Computed values

Within DFT (PBEsol), the (10-10) surface plane of La-Rh-Ga compound LaRhGa in P-62m, No. 189 (18.4 Å film) is found to have a surface energy σ of 1.2 J/m2. The (001) surface plane of Au-Sn compound AuSn2 in C2/c, No. 15 (4.3 Å film) was studied in DFT (PBEsol), where its surface energy σ equals 0.7 J/m2.